Simulation summary

- VMoNi4 (C2/m), (100) surface, 4.2 Å film: DFT-PBE mean nearest-neighbor separation 2.454 angstrom, distance between the top and bottom atomic planes of the slab 1.995 angstrom, minimum nearest-neighbour distance 2.439 angstrom
- ordered Hf0.6Zr0.4N (R-3m, #166), neutral N monovacancy (VN) (site 1 of 3), relative to the pure elements, supercell of 30 atoms: DFT-PBEsol formation energy E_f 3.52 eV
- ordered In0.2Al0.8P0.6As0.4 (Cm, #8), neutral P monovacancy (VP) (site 3 of 3), cell size N_atoms = 30: DFT (LDA) (remark: doubtful) total magnetization of the cell 0.333 Bohr magnetons, largest local magnetic moment (spin contribution) 0.026 Bohr magnetons
- ordered Sb2S1.5Se1.5 (P2/m, #10), sheet, N = 2 layers: DFT (LDA) directional harmonic mean hole mass ⟨1/m_h*⟩⁻¹ 0.347 m₀
- BaSbBr (Fdd2, #43): DFT-PBEsol ΔH_f -1.03 eV/atom
- SnGeO4 (Pnc2), neutral O vacancy (next to 1 Ge and 2 Sn), 24-atom cell, from the pure elements: PBEsol+D3(BJ) (remark: doubtful: it includes the strain energy of another functional's geometry) formation energy E_f 3.99 eV
- Ag6ZnSi (Pmm2, #25), substitutional In impurity at the Zn site (InZn), 1 out of 4: MACE-MPA-0 (machine-learned potential) substitution energy E_sub 0.14 eV
- alpha-Ga2O3, (0001) surface plane, film thickness 9.0 Å: rVV10 CBM depth below vacuum 4.26 eV; vs experiment: Ga2O3 (β): electron affinity = 4 eV (bulk)
- SiGe2N4 (P21/m), (010) surface, 7.6 Å film: MS2 CBM depth below vacuum 4.86 eV
- lanarkite-type Pb2MoO5: DFT-PBE directional harmonic mean hole mass ⟨1/m_h*⟩⁻¹ 2.425 m₀
- GeC3 (Imm2, #44), (100) surface plane, film thickness 5.7 Å: DFT-PBE calculated energy gap 0.00 eV
- tetragonal SnO, sheet, N = 3 layers: DFT (LDA) cleavage energy E_cl 0.58 J m⁻²
- CdZn5O6 (P3m1, #156), neutral Zn monovacancy (VZn) (site 2 of 5), cell size N_atoms = 36: DFT-PBE average outward displacement of the defect's nearest neighbors 0.289 angstrom, largest atomic shift in the host crystal 0.297 angstrom
- TaW2ZrSe5S3 (Pm, #6): GFN1-xTB (tight binding) (remark: doubtful: it relaxed to a cell whose proportions differ from the given one's by over 8%) DOS within ~0.4 eV of E_F 0.554 states/eV per atom, excess enthalpy over a mechanical mixture of Pmm2 TaW2ZrS8 and Pmm2 TaW2ZrSe8 0.932 meV atom⁻¹
- CoNiSi4 (P4/mmm), (101) surface, 6.2 Å film: DFT-PBEsol (remark: doubtful: the k-mesh, or the interpolation on it, may be too coarse) DOS within ~0.2 eV of E_F 0.221 states/eV per atom
- ZrCuSiAs (P4/nmm, #129), (100) surface plane, film thickness 5.5 Å: RPBE DOS within ~0.2 eV of E_F 0.600 states/eV per atom
- ordered Ga0.75Al0.25P (Amm2, #38): PET-OMAD-S (machine-learned potential) ΔH_f -0.44 eV/atom
- ordered Cd0.25Mg0.25Zn0.5S0.5Se0.5 (P2, #3): DFT-PBE directional harmonic mean hole mass ⟨1/m_h*⟩⁻¹ 0.372 m₀
- TiNiSi2 (Pmn21, #31): DFT (r2SCAN) DOS within ~0.2 eV of E_F 0.333 states/eV per atom
- RuCu2Al6 (P-3m1): DFT (r2SCAN) unit-cell parameter a 4.038 angstrom, unit-cell edge length c 10.24 angstrom
- rock-salt GaN (Fm-3m, #225): DFT (LDA) calculated energy gap 0.42 eV; vs experiment: GaN (wurtzite, P63mc): band gap = 3.42 eV (300 K)
- rock-salt ScN (Fm-3m, #225), (001) surface plane, film thickness 15.8 Å: DFT-PBE mean nearest-neighbor separation 2.223 angstrom, distance between the top and bottom atomic planes of the slab 13.46 angstrom, minimum nearest-neighbour distance 2.185 angstrom
- clausthalite (PbSe), (001) surface plane, film thickness 18.6 Å: SCAN calculated minimum direct band gap 1.095 eV; vs experiment: bulk PbSe (rocksalt, Fm-3m): smallest direct gap = 0.29 eV (300 K)
- ThPd2Si2, (100) film, about 10 Å thick: DFT-PBEsol unit-cell parameter a 4.182 angstrom, b 9.982 angstrom, mean nearest-neighbor separation 2.542 angstrom, thickness between the outermost atoms 8.559 angstrom